Calculated properties

Within PET-OMat-S (machine-learned potential), the (100) surface of CaPt2AlSi [P4/nmm] (4.1 Å film) is found to have a surface energy γ of 1.0 J/m^2.
Within HSE06, a tetragonal LaOsGe3(100) slab [No. 107] (4.4 Å thin film) (remark: doubtful: it includes the strain energy of another functional's geometry) is found to have a surface energy γ of 1.3 J/m^2.
Within PET-OMat-S (machine-learned potential), the (010) surface of KAuCdS2 [P2/c] (16.0 Å film) is found to have a surface energy γ of 0.4 J/m^2.
The (11-20) surface of VMo2C2 [R-3m] (8.9 Å film) was studied in PET-OMat-S (machine-learned potential), where its surface energy γ equals 2.8 J/m^2.
an orthorhombic CaAgGe2(010) slab [No. 62] (10.8 Å thin film) was studied in r2SCAN+SOC (remark: doubtful: it includes the strain energy of another functional's geometry), where its surface energy γ equals 0.9 J/m^2.
The (11-20) surface of MgSc2Pd4Sn [R-3m] (6.8 Å film) was studied in vdW-DF2 (remark: doubtful: it includes the strain energy of another functional's geometry), where its surface energy γ equals 0.8 J/m^2.
The (001) surface of Cs2PdH2 [Pnnm] (16.3 Å film) was studied in r2SCAN, where its surface energy γ equals 0.2 J/m^2.
Within BEEF-vdW, a tetragonal NbRuCu(110) slab [No. 107] (11.4 Å thin film) (remark: doubtful: it includes the strain energy of another functional's geometry) is found to have a surface energy γ of 2.0 J/m^2.
a tetragonal Rh4Ni(101) slab [No. 87] (9.4 Å thin film) was studied in HSEsol (remark: doubtful: it includes the strain energy of another functional's geometry), where its surface energy γ equals 2.9 J/m^2.
Within LDA, a rhombohedral NiAl6(10-11) slab [No. 148] (13.8 Å thin film) (remark: doubtful: it includes the strain energy of another functional's geometry) is found to have a surface energy γ of 1.2 J/m^2.
Within HSE06, a cubic LaAgZn2(110) slab [No. 225] (7.2 Å thin film) (remark: doubtful: it includes the strain energy of another functional's geometry) is found to have a surface energy γ of 0.9 J/m^2.
Within PBEsol, a trigonal MgZrSb2(10-10) slab [No. 164] (3.5 Å thin film) is found to have a surface energy γ of 1.0 J/m^2.
a cubic BaMgGe(110) slab [No. 198] (15.3 Å thin film) was studied in LDA (remark: doubtful: it includes the strain energy of another functional's geometry), where its surface energy γ equals 0.6 J/m^2.
a tetragonal CaCu4Zn4(101) slab [No. 87] (15.1 Å thin film) was studied in PBEsol, where its surface energy γ equals 1.3 J/m^2.
Within vdW-DF3-opt1, an orthorhombic Au2SnBi(100) slab [No. 59] (8.8 Å thin film) (remark: doubtful: it includes the strain energy of another functional's geometry) is found to have a surface energy γ of 0.8 J/m^2.
Within LDA, a tetragonal CaRh2Ge2(100) slab [No. 129] (6.3 Å thin film) (remark: doubtful: it includes the strain energy of another functional's geometry) is found to have a surface energy γ of 1.4 J/m^2.